Simulation summary

formula & symmetry & method & p-type Fermi surface complexity factor N$_{v}$*K* from G0W0 & single-shot GW effective mass of holes in the lightest direction [m₀] & G₀W₀ quasiparticle hole mass in the direction of largest mass [m₀] & assured N$_{v}$*K* for holes from single-shot GW & assured DOS mass m$_{d}$* for holes from G₀W₀ [m₀] \\
\hline
MgZnS$_{2}$ & I-42d & G0W0 from r2SCAN & 1.8 & 1.17 & 1.22 & 1.8 & 1.78 \\